First-principles data

At the GGA-PBEsol level, amorphous solid Ru₃₆W₂₄N₄₀ (liquid-quenched) (remark: a learned potential made the glass) shows a Fermi-level density of states of 0.53 states/(eV atom).
According to DD-PBE0 on r²SCAN geometries, an added Ge atom in a-SiOCN (11% H) (EF − E_VBM = Eg/2) (remark: not checked against measurements; the glass is a bond-switching model; no lower charge was tried) has an equilibrium charge state of 0.00 e.
According to HSE, vanadium (V, which isn't a vacancy) on Al's site in α-Al2O3 [R-3c] (in its lowest form at each charge) (remark: not checked against measurements) has a (+/0) charge transition level above the VBM of 2.69 eV, a pressure derivative of the (+1/0) level position above the valence-band maximum of 8 meV/GPa and a rate of change with pressure of EC − ET for the (+1/0) level of 43 meV/GPa.
According to rev-vdW-DF2, an ordered monolayer of the phosphonic acid C6H2F5O3P (R-PO(OH)2 → RPO3H* + H*, R = pentafluorophenyl, H* on a surface anion) on bare rutile SnO2(110) (remark: not checked against measurements; sensitive to the slab's thickness; a small difference, which magnifies errors; at one density or more, protons moved, so the layer isn't quite the equation's product) has an energy change per molecule added on taking the packing density from 1.86 to 2.33 per nm² (negative if energy is released) of -3.8 eV and an energy change per molecule added on taking the packing density from 2.33 to 3.11 per nm² (negative if energy is released) of -2.1 eV.
According to r²SCAN on r²SCAN+rVV10 geometries, the reaction Ge-Ge + CH3OH → Ge-OCH3 + H-Ge of one molecule with one Ge-Ge bond in amorphous-phase GeSe (attack at Ge bearing 1 Se and 3 Ge, leaving Ge bearing 3 Se and 1 Ge at 110°, 110° and 127° to the reacting bond, one 2.55 Å bond chosen for low transition-state energy) (remark: the same calculation in r2SCAN+rVV10 missed its lab check on reaction energies; a learned potential made the glass; other bonds change too) has an overall reaction energy from the free gas molecule and guest-free glass to the product (negative if downhill) of 1.27 eV.
At the GGA-PBEsol level, the band of the less bonded N-H stretch of hydrogen-bonded NH2 bonded to Hf and Si (one mode per cell) at the reacting site before the step N-HfCl2(NH2)* + NH3 → N-HfCl(NH2)2* + HCl (earlier: HfCl4 binds at N-H and loses Cl as HCl, then NH3 replaces the grafted group's Cl with NH2, releasing HCl) on β-Si3N4(0001) with 6.0 NH2 and 6.0 NH per nm² (1.5 nm² cell) (remark: not checked against measurements) shows an out-of-plane IR intensity per cell of 15 km/mol.
At the HSE level, O_i near the a-HfO₂/a-In₃GaZn₂O₈ interface (0.5 Å into amorphous In₃GaZn₂O₈ from interface 2, bonded to 1 Hf + 1 O + 2 Zn at charge 0 and to 2 Hf + 1 Zn at charge -2) (remark: one site in one model; the defect moves or rebonds away from this site; this method missed its lab check) shows an isotropic O-17 hyperfine coupling constant of the atom with the largest spin density, charge state -1 of -38.8 MHz.
At the HSE06 on r²SCAN geometries level, BP:C (F-43m, N_C = 6.7×10²⁰ cm⁻³, 1.56% of P sites) (non-SOC calculation, ordered array of neutral impurities, host at its undoped r2SCAN lattice constants) (remark: not checked against measurements) shows an energy shift of the top of the valence band on doping, with the cores of the host atoms lined up of 0.094 eV, a fraction of spectral weight preserved at the valence band edge of 98 %, a percentage contribution of carbon to the valence band maximum (VBM) of 1.4 %, a doping-induced conduction band edge shift (aligned at the host cores) of 0.053 eV, a conduction-band-edge spectral weight after doping of 99 % and a fraction of the conduction band edge state on carbon of 0.1 %.
According to r²SCAN+rVV10//rev-vdW-DF2, the elementary step HCl* → Cl* + H* on the Si-terminated PtSi(011) surface in the b < a < c axis setting, bearing 10.1 pre-adsorbed F per nm² (slab area 1.58 × 10⁻¹⁴ cm² per cell) (remark: the same calculation in rev-vdW-DF2 missed its lab check on clean surfaces' barriers; the layer has a lower arrangement that the search missed; the barrier may be far too high, as the path may not begin at the reactant's lowest pose; the surface itself rearranges; counts from the reactant's rearranged layer; the top may be too high, as its layer is in a higher form than the reactant's; may include a further rebuilding of the surface; the saddle is mainly another motion than the bond's breaking) has a transition-state energy relative to the gas-phase reactant of 0.33 eV and a difference in gas-referenced transition-state energy between the covered and clean surfaces (covered − clean) of 0.48 eV.
According to RPBE, an interstitial B atom at the Σ9 (221)[11̄0] symmetric tilt boundary of CsCl-structured RuAl (one solute per 0.80 nm² of boundary area) (remark: not checked against measurements; the fracture surfaces are metastable) has a Rice-Wang ΔW_sep per solute, most favorable free-surface site on either side of the fracture (< 0 embrittling) of -0.29 eV.
At the harmonic transition-state theory on optB88-vdW//rev-vdW-DF2 level, the reaction SiCH3* → CH3* + Si* on Si-terminated TaSi2(10-12) precovered with 11.8 Si per nm² (slab area 1.53 × 10⁻¹⁴ cm² per cell) (remark: the same calculation in rev-vdW-DF2 missed its lab check on clean surfaces' barriers; the surface itself rearranges; the barrier may be too high, as the path starts above the reactants' lowest state) shows a base-10 logarithm of the forward reaction rate constant in s⁻¹ at 200 °C of -5.6, a base-10 logarithm of the forward reaction rate constant in s⁻¹ at 300 °C of -2.4, a base-10 logarithm of the forward reaction rate constant in s⁻¹ at 400 °C of -0.1 and a log10(k_rev/s⁻¹) at 300 °C, per site at unit coverages of -6.9.
At the r²SCAN-D4//ωB97X-D3(BJ) level, the gas-phase reaction CoCp(CO) + Si(OOH)(OSiH3)3 → CoH(OOSi(OSiH3)3)Cp(CO) (second reactant: a molecular model of a hydroperoxide; surface modeled: silica) (remark: not checked against measurements) shows an enthalpy of the singlet transition state relative to the separated reactants at 298 K of 4.1 kJ/mol.
According to r²SCAN, an O atom (bonded to 1 Ga and 3 Zn; 3.00 Å from the defect) at interstitial H (charge -1; as a hydroxyl; nearest metals Zn at 2.3 Å, Zn at 2.5 Å, Zn at 2.5 Å, Zn at 2.6 Å and Zn at 2.9 Å) in amorphous InGaZnO_x (In/Ga/Zn molar ratio 1/1/4) (remark: such values missed their lab check; a learned potential made the glass; metals trap two of the electrons, and in HSE06 such forms are almost never as stable as charge +1; includes a lasting rearrangement of the glass) has a ¹⁷O NMR quadrupolar coupling parameter C_Q of 2.85 MHz and an asymmetry parameter of the nuclear quadrupole interaction of 0.51.
According to rev-vdW-DF2, the band of the antisymmetric C-H stretch of CH3 bonded to three Mo (the higher in wavenumber of 2 such; one mode per cell) at the reacting site before the step Me* + H* → CH4 (earlier: CH4 dissociates at a bond to H) on clean Mo(110) (computational cell 1.1 nm² in area) (remark: such values missed their lab check in r2SCAN+rVV10) has a harmonic frequency of 2791 cm-1.
At the r²SCAN+rVV10//rev-vdW-DF2 level, Al(acac)I2 adsorbed on Al/Cu-terminated θ-CuAl2(101) (acac: acetylacetonate) (remark: the same calculation in rev-vdW-DF2 missed its lab check on binding energies; some starts fell apart, so it may be short-lived) shows a harmonic free energy of adsorption at 10 Pa and 200 °C of 0.30 eV, a harmonic free energy of adsorption at 10 Pa and 300 °C of 0.62 eV and a harmonic free energy of adsorption at 10 Pa and 400 °C of 0.95 eV.
According to rev-vdW-DF2, the reaction Co(acac)* → Co(CH3C(O)CC(CH3)O)* + H* on Co/Si-terminated CoSi2(110) (acac: acetylacetonate) (remark: this method puts whole depositions too far uphill) has a reaction energy relative to isolated adsorbed species, without coadsorbate interactions of -0.03 eV.
At the r²SCAN+rVV10 level, a loss peak (mostly the O-H stretch of weakly hydrogen-bonded OH bonded to Si) in the infrared difference spectrum (after less before, reacting groups only, field normal to the surface, 20 cm-1 line width) of the step O-HfCl3* + N2H4 → O-HfCl2(NHNH2)* + HCl (earlier: HfCl4 binds at O-H and loses Cl as HCl) on SiO₂(101) (α-cristobalite, 4.9 single silanols/nm²) (computational cell 1.6 nm² in area) (remark: not checked against measurements; the product may have lower forms) shows a loss of infrared intensity per cell, expressed as that of a single line of equal height of 81 km/mol.
According to RPBE//rev-vdW-DF2, the reaction HCOOH* → HCOO* + H* on Ir(100) has an activation energy from the adsorbed reactant of 0.32 eV and a transition-state energy relative to the gas-phase reactant of 0.12 eV.
According to RPBE on rescaled rev-vdW-DF2 geometries, a single Sc-for-Si substitution 3.5 Å beneath the terminating Ni layer of δ-Ni₂Si(100) (crystal axes b, a, c in order of increasing length) (remark: the same calculation in rev-vdW-DF2 missed its lab check on pure metals; the clean slab may be magnetic) has a Sc_Si defect formation energy with chemical potentials from solid Sc and solid Si of 0.91 eV.
According to ωB97X-D3(BJ), the transition state of the gas-phase abstraction Ru(CH3)Cp(CO)2 + CH3 → Ru(CH2)Cp(CO)2 + CH4 (doublet PES) has a modulus of the imaginary frequency ω‡ of 1746 cm-1, a Hirshfeld group charge Q of the atoms originating from the first reactant of 0.05 e and an integrated spin density on the atoms of reactant 1 of 0.49.
According to ωB97M-V//ωB97X-D3(BJ), the PtF₆···(CH₃)₃CNH₂ reactant complex on the gas-phase protonolysis pathway to Pt((CH₃)₃CNH)F₅ + HF (spin multiplicity 3) (remark: not checked against measurements; strong spin-orbit coupling is left out) has a H(298 K) − ΣH(free reactants, 298 K) of -254.8 kJ/mol.
At the r²SCAN level, BAs (F-43m) with O on 1.56% of the As sites (5.7×10²⁰ cm⁻³) (periodic array of neutral dopants, at the undoped r2SCAN lattice, a competing form, site symmetry 3m) (remark: not checked against measurements) shows a relative energy versus the ground-state form with site point symmetry mm2 of 0.24 eV, an avg. NN bond length at the O atom of 1.954 Å, a minimum nearest-neighbor bond length d_min of O of 1.655 Å, a maximum nearest-neighbour distance of O of 2.849 Å, a displacement of the O atom from its ideal lattice site of 0.51 Å and a magnetic moment per impurity atom of 1 Bohr magnetons.
At the PBE0-D3(BJ)//ωB97X-D3(BJ) level, the reactant complex of the gas-phase abstraction Pt(CH3)2(cod) + O → Pt(CH2)(CH3)(cod) + OH (triplet; cod: 1,5-cyclooctadiene) (remark: not checked against measurements) shows a H(298 K) − ΣH(free reactants, 298 K) of -75.8 kJ/mol.
According to r²SCAN+rVV10 on rescaled rev-vdW-DF2 geometries, inward diffusion of Cl at the Mo/Si-terminated tetragonal MoSi2(110) surface (1.9 Cl atoms/nm², from its most stable site on the surface to that 2.15 to 4.3 Å deep) (remark: not checked against measurements; a lower route may have been missed; the saddle leads to a state with a displaced host atom) has an overall barrier height excluding zero-point energy of 10.31 eV.